Calculated properties

[DFT (r2SCAN)] (110) Y₂RuNi surface [P4/mmm], 4.7-Å-thick slab: electron work function = 3.3 eV
[SCAN+rVV10] (100) Th₂NSbO surface [I-4m2], 8.0-Å-thick slab: electron work function = 3.0 eV
[r²SCAN+rVV10] Zr₂TiPdTe₈ [Pm], isolated sheet, 2 ML: electron work function = 4.9 eV
[hybrid DFT (HSE06)] BaAg2Ge2 [I4/mmm], (100) surface, 4.6 Å film: electron work function = 3.3 eV